First-principles data

| formula | case | functional | remark | isotropic component of the ⁶⁹Ga hyperfine coupling tensor [MHz] | smallest-magnitude ⁶⁹Ga A-tensor principal value [MHz] | principal ⁶⁹Ga hyperfine coupling constant of intermediate magnitude [MHz] | gallium-69 principal hyperfine parameter A of largest magnitude [MHz] |
|---|---|---|---|---|---|---|---|
| amorphous Ga-Zn oxide (Ga:Zn = 2:1) | Ga atom (neighbours O at 1.82, 1.84 and 1.88 Å; nearest metal Ga at 2.74 Å; 1.58 Å from the defect) with the most spin in its sphere at an O vacancy (charge +1; the missing O was bonded to 3 Ga; nearest metals Ga at 1.6 Å, Ga at 1.9 Å, Ga at 2.1 Å, Zn at 3.2 Å and Ga at 3.2 Å) | r2SCAN | not checked against measurements; a learned potential made the glass; this method's Ga and In couplings were 30 to 70% too small in two measured radicals; the isotropic part lacks core polarization; this form is never the stable one in HSE06 | 1323 | 1267 | 1270 | 1430 |
| gallium zinc oxide (amorphous, 1 Ga per 1 Zn) | Ga atom (neighbours O at 1.83, 1.84, 1.86 and 1.91 Å; nearest metal Zn at 3.05 Å; 2.6 Å from the defect) at interstitial H (charge 0; as H on metal; nearest metals Zn at 1.8 Å, Ga at 2.6 Å, Ga at 2.7 Å, Ga at 2.8 Å and Ga at 2.9 Å) | HSE06 on r²SCAN geometries | a learned potential made the glass; this method's Ga and In couplings were 30 to 70% too small in two measured radicals; the isotropic part lacks core polarization; this form is never the stable one in HSE06 | -31.5 | -30.6 | -31.5 | -32.4 |
| Ga2O3 in the amorphous state | Ga atom (neighbours O at 1.86, 1.87, 1.88 and 1.88 Å; nearest metal Ga at 3.18 Å; 4.46 Å from the defect) at an O vacancy (charge +1; the missing O was bonded to 3 Ga; nearest metals Ga at 1.7 Å, Ga at 2.0 Å, Ga at 2.8 Å, Ga at 3.1 Å and Ga at 3.4 Å) | HSE06 on r²SCAN geometries | not checked against measurements; a learned potential made the glass; it may ionize in a larger cell; this method's Ga and In couplings were 30 to 70% too small in two measured radicals; the isotropic part lacks core polarization; this form is never the stable one in HSE06 | 112 | 110 | 111 | 116 |
| a-InGaZnO4 at a low density of 5.24 g/cm³ | Ga atom (neighbours O at 1.81, 1.87 and 1.89 Å; nearest metal Zn at 3.01 Å; 1.7 Å from the defect) with the most spin in its sphere at an O vacancy (charge +1; the missing O was bonded to 2 Ga and 1 Zn; nearest metals Ga at 1.7 Å, Ga at 1.8 Å, Zn at 3.3 Å, Ga at 3.9 Å and In at 3.9 Å) | HSE06 on r²SCAN geometries | not checked against measurements; a learned potential made the glass; this method's Ga and In couplings were 30 to 70% too small in two measured radicals; the isotropic part lacks core polarization; this form is never the stable one in HSE06 | 1871 | 1803 | 1804 | 2006 |
| amorphous oxide with a metal composition of In:Ga:Zn = 1:4:1 | Ga atom (neighbours O at 1.84, 1.87 and 1.87 Å; nearest metal In at 3.03 Å; 1.81 Å from the defect) with the most spin in its sphere at an O vacancy (charge +1; the missing O was bonded to 2 Ga and 1 Zn; nearest metals Ga at 1.8 Å, Ga at 1.9 Å, Zn at 2.2 Å, Zn at 3.6 Å and Zn at 3.7 Å) | HSE06 on r²SCAN geometries | not checked against measurements; a learned potential made the glass; this method's Ga and In couplings were 30 to 70% too small in two measured radicals; the isotropic part lacks core polarization; this form is never the stable one in HSE06 | 1316 | 1257 | 1261 | 1429 |
| gallium zinc oxide (amorphous, 5 Ga per 1 Zn) | Ga atom (neighbours O at 1.79, 1.86 and 1.90 Å; H at 1.59 Å; nearest metal Ga at 3.05 Å; 1.59 Å from the defect) at an O vacancy holding one H (charge 0; as H on metal; the missing O was bonded to 3 Ga; nearest metals Ga at 1.8 Å, Ga at 2.0 Å, Ga at 2.1 Å, Ga at 3.2 Å and Ga at 3.4 Å) | r2SCAN | not checked against measurements; a learned potential made the glass; it may ionize in a larger cell; this method's Ga and In couplings were 30 to 70% too small in two measured radicals; the isotropic part lacks core polarization; this form is never the stable one in HSE06 | 110 | 101 | 103 | 127 |
| amorphous In-Ga-Zn oxide (In:Ga:Zn = 1:1:2) | Ga atom (neighbours O at 1.82, 1.83, 1.85 and 1.88 Å; nearest metal Ga at 3.11 Å; 4.9 Å from the defect) at an O vacancy (charge +1; the missing O was bonded to 1 In, 1 Ga and 2 Zn; nearest metals Zn at 2.2 Å, Ga at 2.3 Å, In at 2.5 Å, Zn at 2.7 Å and Zn at 2.9 Å) | HSE06 on r²SCAN geometries | not checked against measurements; a learned potential made the glass; this method's Ga and In couplings were 30 to 70% too small in two measured radicals; the isotropic part lacks core polarization; this form is never the stable one in HSE06 | 37.7 | 35.9 | 36.0 | 41.2 |
| indium gallium oxide (amorphous, 1 In per 5 Ga) | Ga atom (neighbours O at 1.85, 1.86, 1.87 and 1.88 Å; nearest metal Ga at 2.73 Å; 3.91 Å from the defect) at an O vacancy (charge +1; the missing O was bonded to 1 In and 2 Ga; nearest metals Ga at 1.5 Å, Ga at 2.5 Å, In at 2.6 Å, In at 3.4 Å and Ga at 3.6 Å) | HSE06 on r²SCAN geometries | not checked against measurements; a learned potential made the glass; this method's Ga and In couplings were 30 to 70% too small in two measured radicals; the isotropic part lacks core polarization; this form is never the stable one in HSE06 | 100 | 96.0 | 97.0 | 106 |